DFT-HSE06 run on TaRu5Si4 (1 0 1) surface (space group P4/mmm, tetragonal), 8.6 Å thick (remark: doubtful) finished: density of states within about 0.2 eV of the Fermi level = 0.258 states/eV per atom
DFT-r2SCAN run on CoAg (space group P-3m1), (10-10) surface, 4.7 Å film finished: density of states within about 0.2 eV of the Fermi level = 0.590 states/eV per atom, spin polarisation near the Fermi level = -48.80 %, largest spin moment on one atom = 2.057 μB
HSE12s+SOC run on Nb2VW (1 1 0) surface (space group Fm-3m, cubic), 4.5 Å thick finished: density of states within about 0.2 eV of the Fermi level = 1.248 states/eV per atom
HISS run on Sr2CuO2ClI (1 0 0) surface (space group I4mm, tetragonal), 7.9 Å thick finished: density of states within about 0.2 eV of the Fermi level = 0.120 states/eV per atom
DFT-r2SCAN run on Ni2AuAgSn4 (0 1 0) surface (space group C2/m, monoclinic), 4.1 Å thick (remark: doubtful) finished: density of states within about 0.2 eV of the Fermi level = 0.517 states/eV per atom
DFT-PBEsol run on IrRh2Co4 (space group C2/m, monoclinic) finished: density of states within about 0.2 eV of the Fermi level = 1.411 states/eV per atom, spin polarisation near the Fermi level = -16.67 %, shear modulus (Hill average) = 119.7 GPa, Young's modulus (Hill average) = 308.4 GPa, largest spin moment on one atom = 1.689 μB, Poisson's ratio (Hill average) = 0.288
DFT-PBEsol run on Y5Bi4S (space group I4/m), (001) surface, 12.3 Å film finished: density of states within about 0.2 eV of the Fermi level = 0.264 states/eV per atom
r2SCAN+D3(BJ) run on CaRh2GeP (space group I4mm, tetragonal) finished: density of states within about 0.2 eV of the Fermi level = 0.494 states/eV per atom
DFT-HSE06 run on ScHf4N4 (0 0 1) surface (space group I4/m, tetragonal), 9.0 Å thick finished: density of states within about 0.2 eV of the Fermi level = 0.327 states/eV per atom
DFT-HSE06 run on MnFeSi2 (1 0 0) surface (space group P21, monoclinic), 8.9 Å thick finished: density of states within about 0.2 eV of the Fermi level = 0.234 states/eV per atom, spin polarisation near the Fermi level = -2.52 %, largest spin moment on one atom = 3.599 μB
DFT-HSE06 run on CaSc2Zn9 (1 0 0) surface (space group C2/m, monoclinic), 4.3 Å thick finished: density of states within about 0.2 eV of the Fermi level = 0.640 states/eV per atom
DFT-PBEsol run on Ti6Sn2O (space group Fm-3m), (111) surface, 14.3 Å film finished: density of states within about 0.2 eV of the Fermi level = 1.262 states/eV per atom
r2SCAN+SOC run on BaAuSn (11-20) surface (space group P63/mmc, hexagonal), 9.4 Å thick finished: density of states within about 0.2 eV of the Fermi level = 1.076 states/eV per atom
MS1 run on UNI (space group P4/nmm, tetragonal), 2D form, 1 monolayer (remark: doubtful) finished: density of states within about 0.2 eV of the Fermi level = 0.960 states/eV per atom, spin polarisation near the Fermi level = 100 %
SOGGA run on In5Se (space group Cm), (010) surface, 7.7 Å film (remark: doubtful: the cells may differ in a second way, such as a distortion that only some of them made, so their differences needn't come from the stated change) finished: density of states within about 0.2 eV of the Fermi level = 0.324 states/eV per atom
v2-sregTM run on ZrTiSn (space group P4/nmm), (001) surface, 7.7 Å film finished: density of states within about 0.2 eV of the Fermi level = 0.754 states/eV per atom
DFT-HSE06 run on Co2NiAgAl4 (1 0 0) surface (space group Cmmm, orthorhombic), 6.0 Å thick finished: density of states within about 0.2 eV of the Fermi level = 0.330 states/eV per atom
DFT (LDA) run on CsPtF6, (11-20) film, about 8 Å thick (on the ordered crystal's own axes), with Br for the outermost F finished: density of states within about 0.2 eV of the Fermi level = 0.697 states/eV per atom
DFT-PBEsol run on SrNiAgGe (1 0 0) surface (space group P4/nmm, tetragonal), 7.9 Å thick finished: density of states within about 0.2 eV of the Fermi level = 0.510 states/eV per atom
r2SCAN+SOC run on TaNbMoP3 (0 1 0) surface (space group Cm, monoclinic), 4.9 Å thick finished: density of states within about 0.2 eV of the Fermi level = 0.399 states/eV per atom
optB88-vdW run on CaCuSn (space group P-62m, hexagonal) finished: density of states within about 0.2 eV of the Fermi level = 0.436 states/eV per atom
DFT-HSE06 run on Y2MnGa3 (10-10) surface (space group P63/mmc, hexagonal), 14.3 Å thick finished: density of states within about 0.2 eV of the Fermi level = 0.347 states/eV per atom, spin polarisation near the Fermi level = 29.12 %, largest spin moment on one atom = 4.202 μB
DFT-r2SCAN run on Y3PdZn3Ge2 (10-10) surface (space group P-62m, hexagonal), 11.8 Å thick finished: density of states within about 0.2 eV of the Fermi level = 0.441 states/eV per atom
TASK run on MoCoP (1 0 0) surface (space group Pnma, orthorhombic), 11.5 Å thick finished: density of states within about 0.2 eV of the Fermi level = 0.771 states/eV per atom
DFT-HSE06 run on Y2NiGe6 (0 1 0) surface (space group Amm2, orthorhombic), 5.9 Å thick finished: density of states within about 0.2 eV of the Fermi level = 0.412 states/eV per atom
vdW-DF3-opt2 run on Hf2NbGe (1 1 0) surface (space group P4/mmm, tetragonal), 9.8 Å thick finished: density of states within about 0.2 eV of the Fermi level = 0.893 states/eV per atom
EV93 run on MgHfZrZn (space group P4mm, tetragonal) finished: density of states within about 0.2 eV of the Fermi level = 0.759 states/eV per atom, mean Fermi velocity = 3.325 10⁵ m/s
DFT-r2SCAN run on Ti3Ru4Al (space group I4/mmm), (100) surface, 6.4 Å film finished: density of states within about 0.2 eV of the Fermi level = 0.720 states/eV per atom
DFT (LDA) run on In2Se (space group P63/mmc), (0001) surface, 11.3 Å film finished: density of states within about 0.2 eV of the Fermi level = 0.295 states/eV per atom
DFT-PBEsol run on HfNb2MoC4 (0 1 0) surface (space group C2/m, monoclinic), 4.7 Å thick finished: density of states within about 0.2 eV of the Fermi level = 0.602 states/eV per atom
r2SCAN+SOC run on Y2ZrN3 (space group P-3m1, trigonal) finished: density of states within about 0.2 eV of the Fermi level = 0.184 states/eV per atom
HISS run on SrAg3Ga (space group I4mm, tetragonal) finished: density of states within about 0.2 eV of the Fermi level = 0.383 states/eV per atom